Simulation summary

transition-state theory on ωB97M-V//r2SCAN+rVV10 run on amorphous SiO2 with 4.1 OH per nm², reaction C6H15Si* + H2 → C6H16Si + H* at a full inhibitor layer of butyl(dimethylamino)dimethylsilane (bound by SiMe2(nBu)(NMe2) + H* → SiC6H15* + C2H7N; 2.1 per nm²), 1.45 nm² cell, gas at 10 Pa (remark: r2SCAN+rVV10 missed its lab check on layers' densities and losses; one patch of a glass that a learned potential made; the slab has a lower form) finished: Arrhenius activation energy of the reaction from the adsorbed state (250 °C) = 2.68 eV, log10 of the rate constant of the reaction from the adsorbed state in s⁻¹ (250 °C) = -14.5, log10 of the reverse rate constant in s⁻¹ (250 °C) = -0.5, log10 of the reaction probability per collision (250 °C) = -28.9
transition-state theory on rev-vdW-DF2//r2SCAN+rVV10 run on H-terminated Si0.5Ge0.5(100)-(2×1) (one H per dimer atom), reaction Ge-H* + Ru(EtCp)2 → Ge-Ru(EtCp)* + EtCpH (Ru(EtCp)2 = bis(ethylcyclopentadienyl)ruthenium), in-plane cell area 1.22 nm², pressure of the gas 10 Pa (remark: this method missed its lab check on sticking probabilities; one random arrangement of the alloy) finished: Arrhenius activation energy of the reaction from the adsorbed state (250 °C) = 1.74 eV, log10 of the rate constant of the reaction from the adsorbed state in s⁻¹ (250 °C) = -4.1, log10 of the reverse rate constant in s⁻¹ (250 °C) = 7.3, log10 of the reaction probability per collision (250 °C) = -16.4
rev-vdW-DF2//r2SCAN+rVV10 run on Si(100)-(2×1), with one H on each dimer atom, carrying the product of Mo(C6H6)2 → Mo(C6H6)* + C6H6, reaction Mo(C6H6)* + H2 → Mo(H2)* + C6H6 (with further changes of bonds, with the co-reactant's H-H bond parted), supercell area of 1.18 nm² (remark: not checked against measurements; other bonds change too; the precursor's own reaction is doubtful; the reference surface isn't in its lowest form; the reference surface relaxed to a lower form) finished: reaction energy (from the separated reactants to the separated products) = 1.53 eV
r2SCAN+rVV10 run on clean distorted cubic-phase TaN(100), reaction HfCp(OMe)3 → Hf(C5H5)(OMe)2* + OMe* (HfCp(OMe)3 = (cyclopentadienyl)trimethoxohafnium), supercell area of 1.54 nm² (remark: not checked against measurements; a structure isn't fully relaxed; the ideal slab's distortion is peculiar to this cell) finished: reaction energy (from the separated reactants to the adsorbed products, with the surface annealed) = -3.70 eV
transition-state theory on r2SCAN+rVV10 run on clean (110) surface of molybdenum, reaction [O]* + Ru(tmm)(CO)3 → [O]Ru(tmm)(CO)2* + CO (Ru(tmm)(CO)3 = tricarbonyl(trimethylenemethane)ruthenium) at a full inhibitor layer of acetic acid (bound by AcOH → C2H3O* + O* + ½ H2; 3.9 per nm²), less one molecule per cell,, in-plane cell area 1.54 nm², pressure of the gas 10 Pa (remark: not checked against measurements; from a constrained structure, not a true saddle; the top may be a constrained point on the way into the layer; with estimated vibrations) finished: log10 of the rate constant of the reaction from the adsorbed state in s⁻¹ (250 °C) = 10.8, log10 of the reverse rate constant in s⁻¹ (250 °C) = 5.6, log10 of the forward rate per site in s⁻¹, ignoring the reverse reaction (250 °C) = 3.0
rev-vdW-DF2//r2SCAN+rVV10 run on Cu2O(100) with 5.6 bridging OH per nm² (a model of copper's native oxide), carrying the product of Ru(cymene)(chd) → C16H21Ru* + H* (by C-H scission, and then H2O leaves to the gas, taking the surface's OH with it), H2 adsorbed, supercell area of 1.43 nm² (remark: not checked against measurements; the precursor's own reaction is doubtful) finished: molecular adsorption energy (negative if bound) = -0.10 eV
optB88-vdW//r2SCAN+rVV10 run on clean (111) surface of platinum, reaction [C4H7O]* + Hf(NMe2)4 → NMe2* + [C4H7O]Hf(NMe2)3* (Hf(NMe2)4 = tetrakis(dimethylamido)hafnium) at a full inhibitor layer of butanal (bound by butanal → C4H7O* + ½ H2; 5.4 per nm²), less one molecule per cell,, supercell area of 1.67 nm² (remark: not checked against measurements; from a constrained structure, not a true saddle; the reference layer relaxed to a lower form) finished: transition-state energy (relative to the separated reactants) = 0.76 eV, activation barrier (from the adsorbed state) = 1.69 eV
rev-vdW-DF2//r2SCAN+rVV10 run on bare Ru(10-10), reaction Hf(NMe2)4 → C8H23HfN4* + H* (by C-H scission; Hf(NMe2)4 = tetrakis(dimethylamido)hafnium) at a full inhibitor layer of aniline (bound by aniline → C6H6N* + ½ H2; 3.3 per nm²), 0.92 nm² cell (remark: not checked against measurements; an unconfirmed saddle; its electronic state is in doubt; r2SCAN+rVV10's magnetism here may be an artefact; the inhibitors move aside, over an unknown barrier) finished: transition-state energy (relative to the separated reactants) = 1.09 eV, shift of the transition-state energy by the inhibitor (inhibited less uninhibited surface, each at its best site) = 4.93 eV
transition-state theory on rev-vdW-DF2//r2SCAN+rVV10 (no better than guessing on published processes) run on H-passivated Si(100)-2×1 surface (one H per dimer atom) relative to amorphous SiO2 with 4.1 OH groups per nm², initial uptake of tetraisopropoxohafnium with no inhibitor, P_prec = 10 Pa (remark: this method missed its lab check on sticking probabilities; first steps on ideal surfaces, not a film's selectivity; one patch of a glass that a learned potential made; the slab has a lower form; this approach missed its lab check on selectivity) finished: log10 of the uptake rate on H-terminated Si over that on SiO2 (250 °C) = -10.9, log10 of the uptake rate on H-terminated Si over that on SiO2 (350 °C) = -10.1
transition-state theory on r2SCAN+rVV10 run on disordered RuO2 layer on Ru(0001), with 3.8 OH per nm² (a model of ruthenium's native oxide), carrying the product of O-H* + Mo(NMe2)4 → O-Mo(NMe2)3* + HNMe2, reaction Mo(NMe2)3* + H2 → MoH(NMe2)2* + HNMe2, 1.57 nm² cell, gas at 10 Pa (remark: not checked against measurements; one patch of a glass that a learned potential made; the precursor's own reaction is doubtful) finished: log10 of the rate constant of desorption of the gaseous product in s⁻¹ (250 °C) = 10.8, log10 of the reaction probability per collision (250 °C) = -19.3
transition-state theory on HSE06-D3(BJ)//r2SCAN+rVV10 run on a-Al2O3 with an OH site density of 7.2 sites/nm², reaction [C6H5N]H* + MoO2(acac)2 → [C6H5N]MoO2(acac)* + Hacac (MoO2(acac)2 = bis(acetylacetonato)dioxomolybdenum) at a full inhibitor layer of aniline (bound by aniline + OH* → C6H6N* + H2O; 4.5 per nm²), less one molecule per cell,, in-plane cell area 1.11 nm², pressure of the gas 10 Pa (remark: not checked against measurements; one patch of a glass that a learned potential made; the slab has a lower form; with estimated vibrations) finished: log10 of the reverse rate constant in s⁻¹ (250 °C) = -3.2, log10 of the reaction probability per collision (250 °C) = -16.7
r2SCAN+rVV10 run on clean (111) surface of copper, (benzene)(1,3-cyclohexadiene)ruthenium adsorbed on a full inhibitor layer of aniline (bound by aniline → C6H6N* + ½ H2; 5.4 per nm²), less one molecule per cell,, supercell area of 1.48 nm² (remark: not checked against measurements) finished: molecular adsorption energy (negative if bound) = -0.69 eV